Computed values

Mg3Y3Au2Ga (space group P-62m), neutral Au-on-Y antisite, 27-atom cell / r2SCAN meta-GGA / N(E) within ~0.4 eV of E_F 0.581 states/eV per atom